Computed values

Formula & Space group & Case & Theory & Remark & Result \\
\hline
copper & Fm-3m, #225 & ordered alloy with As substituting for 1 of 16 Cu atoms, neutral Cu15As cell of symmetry Im-3m, in tension along [110], other stresses relaxed & r2SCAN & - & true tensile stress at 1% strain 1.29 GPa; true tensile stress at 2.5% strain 2.75 GPa; true tensile stress at 5% strain 4.25 GPa; true tensile stress at 6.2% strain 4.66 GPa; true tensile stress at 7.5% strain 4.79 GPa; true tensile stress at 8.8% strain 4.67 GPa \\
wolfram & Im-3m, #229 & ordered alloy with Ir substituting for 1 of 16 W atoms, neutral W15Ir cell of symmetry Pm-3m, in tension along [100], other stresses relaxed & r2SCAN & - & true tensile stress at 1% strain 3.85 GPa; true tensile stress at 2.5% strain 9.07 GPa; true tensile stress at 5% strain 16.2 GPa; true tensile stress at 7.5% strain 21.4 GPa; true tensile stress at 10% strain 24.5 GPa; true tensile stress at 12.5% strain 25.6 GPa \\
Ru & P63/mmc & ordered alloy with Y on 1 of 16 Ru sites, neutral Ru15Y cell of symmetry P-6m2, in tension along [0001], other stresses relaxed & PBEsol & - & true tensile stress at 1% strain 4.45 GPa; true tensile stress at 2.5% strain 10.6 GPa; true tensile stress at 5% strain 19.3 GPa; true tensile stress at 7.5% strain 25.8 GPa; true tensile stress at 10% strain 29.4 GPa; true tensile stress at 12.5% strain 30.8 GPa \\
cubic zirconium(III) nitride & Fm-3m, #225 & under a constant hydrostatic tension of 2 GPa, in tension along [100], other stresses relaxed, stress and strain counted from the hydrostatic state & r2SCAN & past the first instability in r2SCAN & true tensile stress at 10% strain 27.8 GPa; true tensile stress at 12.5% strain 28.5 GPa; true tensile stress at 15% strain 27.7 GPa \\
titanium(III) nitride & Fm-3m, #225 & ordered alloy with C substituting for 1 of 8 N atoms, neutral Ti8N7C cell of symmetry Fm-3m, in tension along [100], other stresses relaxed & r2SCAN & - & true tensile stress at 1% strain 5.29 GPa; true tensile stress at 2.5% strain 12.0 GPa; true tensile stress at 5% strain 20.4 GPa; true tensile stress at 7.5% strain 26.2 GPa; true tensile stress at 10% strain 29.6 GPa; true tensile stress at 12.5% strain 31.2 GPa \\
cubic aluminium arsenide & F-43m, #216 & under a constant hydrostatic pressure of 8 GPa, in tension along [100], other stresses relaxed, stress and strain counted from the hydrostatic state & PBEsol & - & true tensile stress at 15% strain 14.7 GPa; true tensile stress at 17.5% strain 17.7 GPa; true tensile stress at 20% strain 20.5 GPa \\